Computed values

crystal	space group	case	theory	remark	result	experimental value
BaRu2Ge2	Fddd	-1.5% biaxial strain in the (010) plane	PBEsol+DMFT	-	largest screened d-shell local moment in the paramagnetic phase 0.043 μ_B; maximum equal-time d-shell moment 1.420 μ_B; ratio of the quasiparticle effective mass to the band mass 1.120	-
Mg3Y3PtCuAl	P-6	-	MACE-MPA-0 (machine-learned potential)	-	elastic stiffness constant C44 48.46 GPa; νH 0.306; polycrystalline longitudinal elastic wave velocity vl 4.359 km/s; transverse acoustic velocity vT in polycrystalline form 2.305 km/s; Debye temperature (elastic) 272.1 K	-
NpS2	P4/nmm	-	r²SCAN+SOC	-	near-Fermi-level density of states (DOS, window half-width ≈ 0.2 eV) 1.049 states/eV per atom; highest spin moment of any atom 3.494 μ_B; largest magnitude of the atomic orbital moment μL 1.438 μ_B	-
orthorhombic ZnS	Cmcm	-	DFT (r2SCAN)	doubtful: it includes the strain energy of another functional's geometry	ΔEf -0.61 eV atom⁻¹	ZnS (phase not stated): formation enthalpy -201 kJ/mol (298 K)
orthorhombic Pt10InPb	Pmmm	-	r²SCAN+rVV10	-	near-Fermi-level density of states (DOS, window half-width ≈ 0.4 eV) 0.790 states/eV per atom	-
Hf4ZrSnN8	Amm2	-1.2% uniaxial strain along [010]	SevenNet-l3i5 (machine-learned potential)	-	total energy per atom referenced to zero strain 2.429 meV/atom; uniaxial stress (+ tensile, − compressive) -5.359 GPa	-
luzonite Cu3AsS4	-	+2.4% biaxial (100) strain at constant perpendicular cell length	DFT (r2SCAN)	-	near-Fermi-level density of states (DOS, window half-width ≈ 0.2 eV) 0.110 states/eV per atom; average in-plane normal stress (+ tensile, − compressive) 3.801 GPa	-
tetragonal ordered GeS0.25Se0.25Te0.5	P4/mmm	-	vdW-DF-C09	doubtful: it includes the strain energy of another functional's geometry	ΔEf -0.17 eV atom⁻¹	-